HSE06 run on RbZnMnCl5 in C2/c finished: calculated E_g = 4.99 eV
r2SCAN run on ZrVAl in Amm2 finished: shortest V–V distance = 2.45 Å, shortest Al–Al distance = 2.59 Å, V–Al nearest-neighbor distance = 2.59 Å, Zr–Al nearest-neighbor distance = 3.06 Å, Zr–V nearest-neighbor distance = 3.06 Å
r2SCAN run on Chevrel-phase LaMo6S8 finished: shear modulus = 45.7 GPa, modulus of elasticity = 117 GPa, Poisson's coefficient ν = 0.28, crystallographic density D_x = 5.71 g cm⁻³, bulk modulus under hydrostatic loading = 84.6 GPa, universal anisotropic index = 0.61
r2SCAN run on FeTeSe in P2/m finished: shear modulus = 28.3 GPa, modulus of elasticity = 71.0 GPa, Poisson's coefficient ν = 0.25, crystallographic density D_x = 6.31 g cm⁻³, bulk modulus under hydrostatic loading = 44.1 GPa, universal anisotropic index = 0.98